Computed values

Task: estimate the GGA-PBE result for Sn2AsBr [Pmn21].
Answer: electron effective mass m* 0.22 m_0

Task: estimate the GGA-PBE result for Al3PAs2 [Cm] (remark: doubtful).
Answer: electron effective mass m* 0.33 m_0

Task: estimate the PBEsol+D3(BJ) result for a free-standing 2D crystal of GeAsSe [Pnna] (2 layers).
Answer: electron effective mass m* 0.50 m_0

Q: What does GGA-PBEsol give for Li2BaMgP2O8 [P-3]?
A: The electron effective mass m* is 0.48 m_0.

Task: estimate the GLLB-SC result for a free-standing 2D crystal of molybdic oxide-II [P2_1/m] (2 layers).
Answer: electron effective mass m* 0.68 m_0

Task: estimate the LDA result for ordered Cd0.2Zn0.8Te [R3m].
Answer: electron effective mass m* 0.07 m_0

Task: estimate the GGA-PBEsol result for ZnCd4HgS6 [Pm].
Answer: electron effective mass m* 0.09 m_0

Task: estimate the GGA-PBE result for ZnHfO3 [R3c].
Answer: electron effective mass m* 0.40 m_0

Q: What does r²SCAN give for ordered Mg0.5Zn0.5Ge2O5 [Amm2]?
A: The electron effective mass m* is 0.30 m_0.

Task: estimate the GGA-PBE result for MgCoTi2O6 [R3] (remark: doubtful).
Answer: electron effective mass m* 5.90 m_0

Q: What does PBEsol+D3(BJ) give for ordered Mg0.5Zn0.5Se [R3m]?
A: The electron effective mass m* is 0.13 m_0.

Task: estimate the r²SCAN result for Ba2SrZr2SnO9 [Cmmm].
Answer: electron effective mass m* 0.92 m_0

Q: What does r2SCAN+D4 give for a free-standing 2D crystal of rhombohedral bismuth(III) telluride (2 layers)?
A: The electron effective mass m* is 0.10 m_0.

Task: estimate the LDA result for MoSeTe [P6_3mc].
Answer: electron effective mass m* 0.47 m_0

Task: estimate the RPBE result for TaV2NbO10 [Amm2] (remark: doubtful).
Answer: electron effective mass m* 1.23 m_0

Task: estimate the PW91 result for ordered Cs2Te2.5Se0.5 [Cm].
Answer: electron effective mass m* 0.44 m_0